DFT results

compound & symmetry & functional & elastic Debye temperature [K] \\
\hline
ZnPb$_{3}$SSe$_{3}$ & No. 8 & DFT-HSE06 & 149.0 \\